| Compound | Space group | System | Method | Remark | Surface formation energy [J m⁻²] |
|---|---|---|---|---|---|
| ZnSb2 (001) surface | P21/c | 8.6 Å thick layer | HSE06 | - | 0.43 |
| RuIr4 (110) surface | I4/m | 12.8 Å thick layer | HSE06 | doubtful: it includes the strain energy of another functional's geometry | 3.66 |
| Ta3MoAs3P (010) surface | Cm | 6.7 Å thick layer | HSE06 | doubtful: it includes the strain energy of another functional's geometry | 2.48 |
| Ba2PoMnO6 (110) surface | Fm-3m | 11.6 Å thick layer | HSE12 | not the ground state; doubtful: it includes the strain energy of another functional's geometry | 0.99 |
| V2NAs | P63/mmc | (11-20) surface, 7.6 Å film | r2SCAN+rVV10 | doubtful: it includes the strain energy of another functional's geometry | 1.86 |
| LaFeSi2 (001) surface | Cmcm | 8.0 Å thick layer | PBEsol | - | 1.70 |
| Sc2Ni2Si (010) surface | C2/c | 5.0 Å thick layer | HSE06 | doubtful: it includes the strain energy of another functional's geometry | 1.75 |
| Ba3Ga4Si2 (110) surface | C2/m | 12.1 Å thick layer | PET-OMat-S (machine-learned potential) | - | 0.65 |